| compound | space group | system | theory | remark | result |
|---|---|---|---|---|---|
| Ga2 Sb1 Zr5 | Fmmm | Ge-on-Sb substitution (Ge_Sb), 1 of 4 replaced | BEEF-vdW | - | density of states within about 0.4 eV of the Fermi level 1.150 states/eV per atom |
| Al2 Ir1 Mg4 Pt1 | P-6m2 | Mn-on-Mg substitution (Mn_Mg) (next to 3 Al, 3 Ir, 4 Mg and 1 Pt), 1 of 16 replaced | HISS | - | density of states within about 0.4 eV of the Fermi level 0.373 states/eV per atom; spin polarisation near the Fermi level 3.44 %; net spin moment of the cell 3.959 μB; largest spin moment on one atom 4.536 μB |
| Co1 Ni2 Pt2 | I4mm | - | r2SCAN | - | density of states within about 0.4 eV of the Fermi level 1.029 states/eV per atom; spin polarisation near the Fermi level -65.72 %; largest spin moment on one atom 2.148 μB |
| Au1 Bi2 Cd7 Pd8 | C2 | - | r2SCAN | - | density of states within about 0.4 eV of the Fermi level 0.358 states/eV per atom; energy of mixing from Pd4Au4Bi and Pd4Cd4Bi in the I4/mmm structure -17.59 meV/atom |
| Pd4Cu3Ga | I4/mmm | neutral C interstitial, 32-atom cell | rev-vdW-DF2 | - | density of states within about 0.4 eV of the Fermi level 0.363 states/eV per atom |
| Ag3 Al5 | P3m1 | Zn-on-Ag substitution (Zn_Ag) (site 2 of 6), with 16.7% zinc | HSE06 | doubtful: the k-mesh, or the interpolation on it, may be too coarse | density of states within about 0.4 eV of the Fermi level 0.287 states/eV per atom |
| ScZr3Rh12 | P4/mmm | - | PBEsol | - | density of states within about 0.4 eV of the Fermi level 0.916 states/eV per atom |
| Nb1 Sn1 Ti1 Zn1 | Pmmm | Sb-on-Sn substitution (Sb_Sn), 1 of 8 replaced | r2SCAN | - | density of states within about 0.4 eV of the Fermi level 0.477 states/eV per atom |
| Cu12 Ni1 Pt3 | Im-3m | - | PBEsol | - | density of states within about 0.4 eV of the Fermi level 0.561 states/eV per atom; energy of mixing from PtCu3 and NiCu3 in the Pm-3m structure 5.891 meV/atom |
| La1 O6 Sn2 | I-42m | - | r2SCAN | - | density of states within about 0.4 eV of the Fermi level 0.724 states/eV per atom |
| tetrataenite (NiFe) | - | vanadium-on-Ni substitution, with 25% vanadium | PBEsol+SOC | doubtful | density of states within about 0.4 eV of the Fermi level 0.974 states/eV per atom; net spin moment of the cell 9.497 μB; largest spin moment on one atom 2.321 μB; largest orbital moment on one atom, in size 0.053 μB |
| Bi1 Ga1 In4 Sn2 | P-4m2 | - | GAM | - | density of states within about 0.4 eV of the Fermi level 0.497 states/eV per atom |
| Au5 In1 | P2/m | - | r2SCAN+D4 | - | density of states within about 0.4 eV of the Fermi level 0.292 states/eV per atom |
| Ag3 Al3 Cu1 | I4mm | - | MS-PBEl | - | density of states within about 0.4 eV of the Fermi level 0.275 states/eV per atom |
| Ni2Cu2Al3 | R3m | - | r2SCAN+rVV10 | - | density of states within about 0.4 eV of the Fermi level 0.521 states/eV per atom |
| As2 Ta1 W1 | Amm2 | - | vdW-DF-C09 | - | density of states within about 0.4 eV of the Fermi level 0.569 states/eV per atom |